First-principles data

With RPBE//rev-vdW-DF2, we obtain for surface-bound AlCl2F on aluminum-terminated Al3Ti(110) (remark: the same calculation in rev-vdW-DF2 missed its lab check on binding energies) a harmonic-oscillator adsorption free energy at 10 Pa, 200 °C of -0.07 eV, a harmonic-oscillator adsorption free energy at 10 Pa, 300 °C of 0.19 eV and a harmonic-oscillator adsorption free energy at 10 Pa, 400 °C of 0.45 eV.
With rev-vdW-DF2, we obtain for scission of a ring bond in cyclo[CCCH2CH2CH(O)CH]*, yielding CCH2CH2CH(O)CHC*, on Ru(0001) (remark: this method missed its lab check) a barrier height from the adsorbed reactant to the transition state of 0.36 eV.
With r2SCAN + T-matrix and Boltzmann transport, we obtain for Mn on Ga's site in wurtzite GaN (P63mc) (neutral, 4 unpaired electrons, averaged over directions) (remark: this method missed its lab check; leaves out scattering by the defect's spin or reorientation) a lattice heat conductivity for 1 × 10¹⁷ defects per cubic centimetre at 300 K of 240 W m-1 K-1, a 300 K lattice thermal conductivity at a defect density of 1E18 cm-3 of 237 W m-1 K-1, a lattice thermal conductivity (LTC) with 1 × 10^19 defects/cm^3 at T = 300 K of 215 W m-1 K-1, a lattice thermal conductivity (LTC) with 1 × 10^20 defects/cm^3 at T = 300 K of 127 W m-1 K-1 and a 300 K lattice thermal conductivity at a defect density of 1E21 cm-3 of 40.9 W m-1 K-1.
With ωB97M-V/SMD//B3LYP-D4, we obtain for the aqueous cleavage of the Si-O bond of Si(OCH3)2(CH=CH2)-OCH3 by OH⁻ (3 further explicit waters, etchant at 1 mol/L, associative path) (remark: this method missed its lab check) a Gibbs energy change ΔG for forming the prereaction complex from the separated reactants at 25 °C of 33.8 kJ mol⁻¹, a ΔG‡(TS1) vs. separated reactants (Si–O formation, 25 °C) of 69.3 kJ mol⁻¹, a Gibbs energy of the addition intermediate at 25 °C measured from the isolated reactants of 20.0 kJ mol⁻¹, a ΔG‡ of the second TS (Si–O scission with H transfer, 25 °C) measured from the separated reactants of 40.6 kJ mol⁻¹ and a Gibbs energy ΔG of the post-reactive complex relative to the reactants at infinite separation (25 °C) of -15.2 kJ mol⁻¹.
Calculations on a Te_{Si} center in diamond cubic Si (in its lowest form at each charge) with HSE06 yield a (+/0) level relative to the valence band maximum of 1.01 eV, a pressure coefficient of the (+1/0) charge transition level with respect to the valence band edge of -11 meV/GPa and a ∂(E_CBM − ε(+1/0))/∂P of -6 meV/GPa. Measurements on Si (Fd-3m) find a defect level below the conduction band of 198.8 meV, or 0.1988 eV (for Te, neutral substitutional donor, ground state 1s(A1)).
Calculations on the gas-phase dissociation As(iPr)Cl2⁻ → AsCl2 + iPr⁻ with ωB97M-V//ωB97X-D3(BJ) (remark: not checked against measurements) yield a dissociation energy at 0 K of 4.20 eV.
With r2SCAN on r2SCAN+rVV10 geometries, we obtain for the reaction Si-O + HF → Si-F + H-O of one molecule with one Si-O bond in Si2N2O (amorphous) (lowest found in a search over such bonds) (remark: the same calculation in r2SCAN+rVV10 missed its lab check on reaction energies; a learned potential made the glass) an energy of reaction from the separated gas molecule and glass, negative when energetically favored of -1.19 eV.
Calculations on H_{i}–H_{i} in h-BN (at the measured lattice, charge +1, spin 1/2, about Cs symmetry, nucleus: H with 1 B at 1.34 Å, part of the defect and with the most spin) with HSE06 (remark: this charge is never the stable one) yield a weakest principal component of the ¹H hyperfine interaction of 726 MHz, an intermediate-magnitude principal value of the ¹H hyperfine tensor of 729 MHz and a largest-magnitude eigenvalue of A(¹H) of 762 MHz.
With r2SCAN+rVV10//rev-vdW-DF2, we obtain for cyclo[CH2CH2CH2CHCH]/Mo5Si3(110) adsorption system (Si-terminated surface) (remark: the same calculation in rev-vdW-DF2 missed its lab check on binding energies) a harmonic-oscillator adsorption free energy at 10 Pa, 200 °C of -0.30 eV, a harmonic-oscillator adsorption free energy at 10 Pa, 300 °C of -0.02 eV and a harmonic-oscillator adsorption free energy at 10 Pa, 400 °C of 0.27 eV.
Calculations on the Σ29 (423)[11-2] symmetric tilt grain boundary in fcc Ir with PBEsol (remark: not checked against measurements) yield a work of separation, W_sep of 4.60 J/m2.
Calculations on ZrO2 in the tetragonal P42/nmc structure with Gd replacing 6.25% of the cations, charge-balanced by vacancies on 1.56% of the O sites (clamped to the polar phase's (111) plane at -3% biaxial strain, in its own lowest orientation, one quasi-random Zr30Gd2O63 cell) with r²SCAN (remark: not checked against measurements; the tetragonal cell is distorted, and is tetragonal only on average) yield an average ion-clamped dielectric constant ε∞ of 4.83.
With RPBE+D4, we obtain for diffusion of the Sc self-interstitial along the coincidence interface of Al3Sc(111) with two sheets of graphene (matched at 3:16 surface cells, rotated by 30°, graphene strained by 1.8% and 1.8%) (remark: the same calculation in r2SCAN missed its lab check; an idealized interface; the defect's lowest form includes an antisite, and might come apart) a defect formation energy at the boundary minus that of the same defect in bulk Al3Sc of -3.77 eV.
Calculations on BF3 adsorbed on amorphous SiO2 with 4.1 OH per nm² (coverage 0.69 per nm², reacted: split into BF2 (on O) and F (on Si), 1 B-F bond opened) with RPBE-D3//r2SCAN+rVV10 (remark: the same calculation in r2SCAN+rVV10 missed its lab check; one small patch, and a learned potential made the glass; the surface is metastable, as it has a lower form; other products may be lower) yield a reactive adsorption energy from the gas (negative if exothermic) of -1.18 eV.
Calculations on the gas-phase silylation reaction TiBr4 + SiH2Cl2 → Ti(SiHCl2)Br3 + HBr with CCSD(T)//ωB97X-D3(BJ) (remark: not checked against measurements) yield a 298 K reaction enthalpy of 160.6 kJ mol⁻¹.
With harmonic transition-state theory on RPBE//rev-vdW-DF2, we obtain for Ru(cyclo[CH2CHCHCHCHCH])* dissociation on Al-terminated RuAl(100) (forming Ru* + cyclo[CH2CHCHCHCHCH]*) (remark: DFT didn't follow the whole path) a log10 of the forward rate coefficient in s⁻¹ at 200 °C of -13.4, a log10 of the forward rate coefficient in s⁻¹ at 300 °C of -9.1, a log10 of the forward rate coefficient in s⁻¹ at 400 °C of -6.1 and a log10 kb (s⁻¹ per site, unit coverages) at 300 °C of -1.6.
Calculations on gaseous GaClBr2 (name: dibromochlorogallium) with ωB97M-V//ωB97X-D3(BJ) yield a contribution of bromine 4p atomic orbitals to the molecular orbital that loses an electron on vertical ionization of 98 % and a root-mean-square (RMS) radius of the orbital from which the electron is removed in vertical ionization of 2.3 Å.
With harmonic transition-state theory on RPBE//rev-vdW-DF2, we obtain for the dissociation of SiH2I2* into SiHI2* and H* on the Si-terminated TiSi(210) surface (lattice parameters b < c < a) (remark: a bond is so stretched that an adsorbate may be little more than its pieces; it probably has a faster way to split) a log10 kb (s⁻¹ per site, unit coverages) at 300 °C of 10.6.
Calculations on electron ionization of gaseous Ru(CO)3(NH3) with neutral loss of Ru(CO)3 to leave NH3⁺ and 2 free electrons with PBE0-D3(BJ)//ωB97X-D3(BJ) (remark: not checked against measurements) yield a 0 K thermochemical limit for the reaction of 11.47 eV.
Calculations on the aqueous cleavage of the Al-N bond of [Al(OH)3-NH2]⁻ (a cluster model of AlN in an alkali) by water (3 further explicit waters, in pure water, hydrolysis) with ωB97M-V/C-PCM//B3LYP-D4 (remark: this method missed its lab check; the change with temperature is unreliable; the metal has fewer neighbors than in many solids, so may react far more easily than its film; the metal may hold too few waters; ωB97M-V's barriers on metals are below measured ones) yield a decadic logarithm of the Eyring–Polanyi rate per bond in s⁻¹ at 80 °C in neat water of 12.9 and a decadic logarithm of the Eyring–Polanyi rate per bond in s⁻¹ at 160 °C in neat water of 13.0.
Calculations on *MoO2Br2 → *MoO2Br + *Br on NH*-precovered Mo(110), 7.1 NH* nm⁻² (1.12 nm² cell) with harmonic transition-state theory on optB88-vdW//rev-vdW-DF2 (remark: the same calculation in rev-vdW-DF2 missed its lab check on clean surfaces' barriers; the layer has a lower arrangement that the search missed; the layer rearranges into a higher form than its reference, and a lower one may exist; the search may have missed a lower arrangement of the layer; may be too fast, as any rise to the separated fragments isn't counted) yield a log10 of the reactive uptake coefficient at 300 °C, excluding site blocking by the layer of 0.0.
With DD-PBE0 on HSE06 geometries, we obtain for an O_{i} center in β-Ga2O3 (charge -1, spin 1/2, about Ci symmetry, nucleus: Ga with 6 O at 1.87 to 2.11 Å, 3.43 Å from the atom with the most spin, mean of 2 alike) (remark: this charge is never the stable one) a ⁶⁹Ga quadrupolar coupling constant CQ of -21.1 MHz and an atomic spin population (Voronoi partitioning) of -0.001 electrons.
Calculations on an O atom (bonded to 3 In and 1 Zn; 3.19 Å from the defect) at an O vacancy holding one H (charge +1; as H on metal; the missing O was bonded to 2 Ga and 1 Zn; nearest metals Ga at 1.8 Å, Zn at 1.8 Å, Ga at 2.9 Å, Zn at 3.8 Å and Ga at 3.9 Å) in amorphous InGaZnO4 with HSE06 on r2SCAN geometries (remark: such values missed their lab check; a learned potential made the glass) yield a ¹⁷O NMR quadrupolar coupling parameter C_Q of 1.63 MHz.
With optB86b-vdW, we obtain for a vertical heterostructure of bottom MoSe2 (AbA), middle WSe2 (BcB) and top MoSe2 (CaC) monolayers (sites lettered from the bottom, anions in capitals, strained to a common lattice) (remark: not checked against measurements) a vertical distance between the adjacent surface atomic planes of layers 1 and 2, counted from the bottom of 3.185 Å and a vertical distance between the adjacent surface atomic planes of layers 2 and 3, counted from the bottom of 3.179 Å.
With RPBE//rev-vdW-DF2, we obtain for atomic I adlayer on W(110) (1.14 nm² cell) an average formation energy per adsorbate at a coverage of 6.1 nm⁻², relative to gas-phase I2 of -1.69 eV, an average formation energy per adsorbate at a coverage of 7.0 nm⁻², relative to gas-phase I2 of -1.56 eV and an average formation energy per adsorbate at a coverage of 7.9 nm⁻², relative to gas-phase I2 of -1.32 eV.
Calculations on SiCl2F2(ads) → SiClF2(ads) + Cl(ads) on Si-terminated IrSi(011) (axes b < a < c) with harmonic transition-state theory on optB88-vdW//rev-vdW-DF2 (remark: the same calculation in rev-vdW-DF2 missed its lab check on barriers) yield a log10 of the forward rate coefficient in s⁻¹ at 200 °C of 4.0, a log10 of the forward rate coefficient in s⁻¹ at 300 °C of 5.5, a log10 of the forward rate coefficient in s⁻¹ at 400 °C of 6.4, a log10 kb (s⁻¹ per site, unit coverages) at 300 °C of -7.0 and a log10 of the reactive sticking coefficient at 300 °C of -6.8.
Calculations on the gas-phase dissociative electron attachment e⁻ + HfMeCl → HfCl + CH3⁻ with CCSD(T)//ωB97X-D3(BJ) (remark: not checked against measurements; spin-contaminated) yield a 0 K thermochemical limit for the reaction of 2.94 eV.
Calculations on adsorbed NO on Co/Si-terminated CoSi2(110) with r2SCAN+rVV10//rev-vdW-DF2 (remark: the same calculation in rev-vdW-DF2 missed its lab check on binding energies) yield a harmonic-oscillator adsorption free energy at 10 Pa, 200 °C of -0.93 eV, a harmonic-oscillator adsorption free energy at 10 Pa, 300 °C of -0.70 eV and a harmonic-oscillator adsorption free energy at 10 Pa, 400 °C of -0.46 eV.
With LAK on r2SCAN geometries, we obtain for a Zn atom (bonded to 4 O; 3.80 Å from the defect) at interstitial H (charge -1; as H on metal; nearest metals Zn at 1.7 Å, Zn at 1.8 Å, In at 2.6 Å, In at 2.9 Å and Ga at 3.0 Å) in amorphous In-Ga-Zn oxide (In:Ga:Zn = 5:1:6) (remark: such values missed their lab check; a learned potential made the glass; usually not the lowest form at this charge) a C_Q(⁶⁷Zn) of 18.6 MHz.
With r2SCAN+rVV10, we obtain for polar orthorhombic Hf0.5Zr0.5O2 (space group 29) with a cation-site Sn fraction of 6.25% ((001) film at +2% biaxial strain, one quasi-random Hf15Zr15Sn2O64 cell) a ⟨Z*⟩ of Sn of 4.50 e, a ⟨Z*⟩ of Hf of 5.23 e, a ⟨Z*⟩ of Zr of 5.31 e and a ⟨Z*⟩ of O of -2.61 e.
Calculations on the wet-etch step in which aqueous HF2⁻ with NH4⁺ cleaves the Ge-Ge bond of Ge(GeH3)(OH)2-GeH3 (cluster model of Ge) (3 further explicit waters, etchant at 1 mol/L, its parts already together, an alternative to the lowest path found, associative path) with PBE0-D3(BJ)/SMD//B3LYP-D4 (remark: this method missed its lab check; ωB97M-V's barriers for Ge and SiGe are far above those from measured etch rates) yield a ΔG‡ at 25 °C (maximum rise in G from the reactants or any prior minimum) of 124.7 kJ mol⁻¹.
Calculations on the gas-phase dissociative ionization e⁻ + GaMeF2 → GaMeF⁺ + F + 2 e⁻ with ωB97M-V//ωB97X-D3(BJ) (remark: not checked against measurements) yield a 0 K thermochemical limit for the reaction of 12.72 eV.
Calculations on a Pca2_1 ZrO2 (101) slab in vacuum (12 cation layers) (polar axis c, with 3 H2O taken up on each face and 1 × (H⁺ taken off on the positive face and H⁺ added on the negative face) per 37 Å² cell) with r2SCAN+rVV10 (remark: not checked against measurements) yield an eff. coordination no., cation layer 1 from the positive-polarization side of 6.0, an eff. coordination no., cation layer 2 from the positive-polarization side of 7.0, an eff. coordination no., cation layer 3 from the positive-polarization side of 6.8, an eff. coordination no., cation layer 4 from the positive-polarization side of 6.8, an eff. coordination no., cation layer 5 from the positive-polarization side of 6.8 and an eff. coordination no., cation layer 6 from the positive-polarization side of 6.8.